Simulation summary

formula	system	functional	remark	result
interstitial O near the interface of amorphous HfO2 on amorphous InGaZn4O7	0.5 Å into the amorphous InGaZn4O7 from interface 1, bonded to 2 O at charge +2, bonded to 2 Hf + 1 Zn at charge -2	r2SCAN meta-GGA	one site in one model; a metastable level in HSE06; the glass itself may hold the carrier; its depth differs with its charge; the same calculation in HSE06 missed its lab check	Fermi level above the amorphous InGaZn4O7 VBM at which charge states +2 and +1 have equal formation energy 0.52 eV
V_O–N complex near the a-Al2O3/a-InGaZn4O7 interface	at a depth of 6.4 Å in amorphous InGaZn4O7 from interface 1	HSE06 hybrid DFT	one site in one model; the passivant doesn't stay bonded at the defect; a nearby site is lower; a lower state of another sort isn't counted; includes a wider rearrangement of the stack; this method missed its lab check	Fermi level above the amorphous InGaZn4O7 VBM at which charge states +5 and +3 have equal formation energy 1.40 eV; Fermi level above the amorphous InGaZn4O7 VBM at which charge states +5 and +2 have equal formation energy 1.34 eV